Simulation summary

At the r²SCAN+rVV10 level, monoclinic C<sub>8</sub>H<sub>10</sub>N<sub>2</sub>O<sub>3</sub> (Cc) shows an electron density-of-states effective mass of 4.8 m_0, an effective density of states at the conduction band edge at room temperature of 2.7e+20 cm⁻³, a splitting between the lowest and second-lowest conduction bands of 0.00 eV, an effective mass (holes) of 6.3 m_0, a m<sub>h</sub>* (DOS) of 6.4 m_0 and a valence-band effective DOS at room temperature of 4e+20 cm⁻³.
According to r²SCAN+U, rhombohedral NiRb<sub>4</sub>F<sub>6</sub> (R-3c) has an electron density-of-states effective mass of 0.56 m_0, an effective density of states at the conduction band edge at room temperature of 1e+19 cm⁻³, an energy of the next same-spin conduction band above the lowest conduction band of 0.08 eV, a separation between E<sub>c</sub>↑ and E<sub>c</sub>↓ of 0.04 eV, a m<sub>h</sub>* (DOS) of 19 m_0 and a valence-band effective DOS at room temperature of 2.1e+21 cm⁻³.
At the r²SCAN+rVV10 level, Fr2LaInCl6 (Fm-3m) shows an electron density-of-states effective mass of 24 m_0, an effective density of states at the conduction band edge at room temperature of 2.9e+21 cm⁻³, a splitting between the lowest and second-lowest conduction bands of 0.03 eV, an effective mass (holes) of 0.70 m_0, a m<sub>h</sub>* (DOS) of 1.6 m_0 and a valence-band effective DOS at room temperature of 5.3e+19 cm⁻³.
According to r²SCAN+rVV10, La3SbS6 (Cmc21) has an electron density-of-states effective mass of 2.0 m_0, an effective density of states at the conduction band edge at room temperature of 7.2e+19 cm⁻³, a splitting between the lowest and second-lowest conduction bands of 0.28 eV, an effective mass (holes) of 3.3 m_0, a m<sub>h</sub>* (DOS) of 5.9 m_0 and a valence-band effective DOS at room temperature of 3.6e+20 cm⁻³.
At the DFT-r2SCAN level, monoclinic KOH (P2<sub>1</sub>/c) shows an electron density-of-states effective mass of 0.46 m_0, an effective density of states at the conduction band edge at room temperature of 7.9e+18 cm⁻³, a splitting between the lowest and second-lowest conduction bands of 1.98 eV, an effective mass (holes) of 2.8 m_0, a m<sub>h</sub>* (DOS) of 4.9 m_0 and a valence-band effective DOS at room temperature of 2.7e+20 cm⁻³.
At the r²SCAN+rVV10 level, monoclinic TbSm<sub>2</sub>K<sub>3</sub>Te<sub>6</sub> (C2/m) shows an electron density-of-states effective mass of 1.3 m_0, an effective density of states at the conduction band edge at room temperature of 3.8e+19 cm⁻³, a splitting between the lowest and second-lowest conduction bands of 0.23 eV, an effective mass (holes) of 0.52 m_0, a m<sub>h</sub>* (DOS) of 1.0 m_0 and a valence-band effective DOS at room temperature of 2.5e+19 cm⁻³.
At the DFT-r2SCAN level, triclinic Cr<sub>2</sub>Sr<sub>6</sub>Li<sub>2</sub>ON<sub>8</sub> (P-1) shows an electron density-of-states effective mass of 2.9 m_0, an effective density of states at the conduction band edge at room temperature of 1.2e+20 cm⁻³, a splitting between the lowest and second-lowest conduction bands of 0.05 eV, an effective mass (holes) of 3.0 m_0, a m<sub>h</sub>* (DOS) of 5.2 m_0 and a valence-band effective DOS at room temperature of 2.9e+20 cm⁻³.
According to DFT-r2SCAN, monoclinic NpPa<sub>2</sub>K<sub>3</sub>N<sub>6</sub> (C2/m) has an electron density-of-states effective mass of 12 m_0, an effective density of states at the conduction band edge at room temperature of 1e+21 cm⁻³, an energy of the next same-spin conduction band above the lowest conduction band of 0.05 eV, a m<sub>h</sub>* (DOS) of 16 m_0, a valence-band effective DOS at room temperature of 1.7e+21 cm⁻³ and an energy separation to the next valence band of the same spin of 0.29 eV.
At the DFT-r2SCAN level, Cu2ScAlO4 (P-3m1) shows an electron density-of-states effective mass of 0.73 m_0, an effective density of states at the conduction band edge at room temperature of 1.5e+19 cm⁻³, a splitting between the lowest and second-lowest conduction bands of 1.41 eV, an effective mass (holes) of 2.7 m_0, a m<sub>h</sub>* (DOS) of 17 m_0 and a valence-band effective DOS at room temperature of 1.7e+21 cm⁻³.
According to r²SCAN+rVV10, C8H12N6NiO2S2 (P21/c) has an electron density-of-states effective mass of 20 m_0, an effective density of states at the conduction band edge at room temperature of 2.2e+21 cm⁻³, an energy of the next same-spin conduction band above the lowest conduction band of 0.13 eV, an effective mass (holes) of 3.5 m_0, an in-plane hole mass of 3.0 m_0 and a m<sub>h</sub>* (DOS) of 4.6 m_0.
According to DFT-r2SCAN, monoclinic HfCaGeO<sub>5</sub> (C2/c) has an electron density-of-states effective mass of 0.46 m_0, an effective density of states at the conduction band edge at room temperature of 7.7e+18 cm⁻³, a splitting between the lowest and second-lowest conduction bands of 0.85 eV, an effective mass (holes) of 1.3 m_0, a m<sub>h</sub>* (DOS) of 3.7 m_0 and a valence-band effective DOS at room temperature of 1.8e+20 cm⁻³.
According to DFT-r2SCAN, YB3O6 (Pca21) has an electron density-of-states effective mass of 4.5 m_0, an effective density of states at the conduction band edge at room temperature of 2.4e+20 cm⁻³, a splitting between the lowest and second-lowest conduction bands of 0.00 eV, an effective mass (holes) of 5.0 m_0, a m<sub>h</sub>* (DOS) of 6.4 m_0 and a valence-band effective DOS at room temperature of 4.1e+20 cm⁻³.
At the r²SCAN+rVV10 level, C3H14F5N (P-1) shows an electron density-of-states effective mass of 0.79 m_0, an effective density of states at the conduction band edge at room temperature of 1.8e+19 cm⁻³, a splitting between the lowest and second-lowest conduction bands of 1.08 eV, an effective mass (holes) of 11 m_0, a m<sub>h</sub>* (DOS) of 10 m_0 and a valence-band effective DOS at room temperature of 8.2e+20 cm⁻³.
At the r²SCAN+rVV10 level, triclinic C<sub>11</sub>H<sub>10</sub>Cl<sub>2</sub>CuIN<sub>2</sub>S<sub>2</sub> (P-1) shows an electron density-of-states effective mass of 15 m_0, an effective density of states at the conduction band edge at room temperature of 1.5e+21 cm⁻³, a splitting between the lowest and second-lowest conduction bands of 0.00 eV, a m<sub>h</sub>* (DOS) of 17 m_0, a valence-band effective DOS at room temperature of 1.7e+21 cm⁻³ and a valence-band separation E<sub>v1</sub> − E<sub>v2</sub> of 0.07 eV.
At the r²SCAN+rVV10 level, C10H7F3O3 (P-1) shows an electron density-of-states effective mass of 5.9 m_0, an effective density of states at the conduction band edge at room temperature of 3.6e+20 cm⁻³, a splitting between the lowest and second-lowest conduction bands of 0.18 eV, an effective mass (holes) of 9.2 m_0, a m<sub>h</sub>* (DOS) of 12 m_0 and a valence-band effective DOS at room temperature of 1e+21 cm⁻³.
According to r²SCAN+rVV10, C14H14MoO6 (P-1) has an electron density-of-states effective mass of 13 m_0, an effective density of states at the conduction band edge at room temperature of 1.2e+21 cm⁻³, a splitting between the lowest and second-lowest conduction bands of 0.00 eV, an effective mass (holes) of 47 m_0, a m<sub>h</sub>* (DOS) of 16 m_0 and a valence-band effective DOS at room temperature of 1.6e+21 cm⁻³.